- As–Mo pair (neutral atoms, isolated), energies in the center-of-mass system, classical scattering by the repulsive branch of the lowest state identified: scalar-relativistic PBE0 (remark: not checked against measurements) momentum-transfer cross section at 100 eV 4.51 Å², momentum-transfer cross section at 300 eV 2.80 Å², momentum-transfer cross section at 1000 eV 1.49 Å², momentum-transfer cross section at 3000 eV 0.803 Å²
- Be–Ne pair (neutral atoms, isolated), energies in the center-of-mass system, classical scattering by the repulsive branch of the lowest state identified: scalar-relativistic CCSD(T) (remark: not checked against measurements) momentum-transfer cross section at 100 eV 1.24 Å², momentum-transfer cross section at 300 eV 0.610 Å², momentum-transfer cross section at 1000 eV 0.199 Å², momentum-transfer cross section at 3000 eV 0.0628 Å²
- Li–Ir pair (neutral atoms, isolated), energies in the center-of-mass system, classical scattering by the repulsive branch of the lowest state identified: scalar-relativistic LDA (remark: not checked against measurements) momentum-transfer cross section at 100 eV 2.01 Å², momentum-transfer cross section at 300 eV 1.13 Å², momentum-transfer cross section at 1000 eV 0.525 Å², momentum-transfer cross section at 3000 eV 0.224 Å²
- an isolated pair of neutral B and Ne atoms, lowest electronic state found, classical scattering by the repulsive part of the potential, by centre-of-mass energy: scalar-relativistic r2SCAN (remark: not checked against measurements) momentum-transfer cross section at 100 eV 1.28 Å², momentum-transfer cross section at 300 eV 0.671 Å², momentum-transfer cross section at 1000 eV 0.246 Å², momentum-transfer cross section at 3000 eV 0.0793 Å²
- Si–Rh pair (neutral atoms, isolated), energies in the center-of-mass system, classical scattering by the repulsive branch of the lowest state identified: scalar-relativistic CCSD(T) (remark: not checked against measurements) momentum-transfer cross section at 100 eV 3.58 Å², momentum-transfer cross section at 300 eV 2.25 Å², momentum-transfer cross section at 1000 eV 1.13 Å², momentum-transfer cross section at 3000 eV 0.546 Å²
- He–Li pair (neutral atoms, isolated), energies in the center-of-mass system, classical scattering by the repulsive branch of the lowest state identified: scalar-relativistic CCSD(T) (remark: not checked against measurements) momentum-transfer cross section at 100 eV 0.466 Å², momentum-transfer cross section at 300 eV 0.138 Å², momentum-transfer cross section at 1000 eV 0.0290 Å²
- an isolated pair of neutral P and Tl atoms, lowest electronic state found, classical scattering by the repulsive part of the potential, by centre-of-mass energy: scalar-relativistic MP2 (remark: not checked against measurements) momentum-transfer cross section at 100 eV 4.21 Å², momentum-transfer cross section at 300 eV 2.63 Å², momentum-transfer cross section at 1000 eV 1.42 Å²
- Na–Cu pair (neutral atoms, isolated), energies in the center-of-mass system, classical scattering by the repulsive branch of the lowest state identified: scalar-relativistic ωB97M-V (remark: not checked against measurements) momentum-transfer cross section at 100 eV 2.73 Å², momentum-transfer cross section at 300 eV 1.59 Å², momentum-transfer cross section at 1000 eV 0.750 Å², momentum-transfer cross section at 3000 eV 0.345 Å²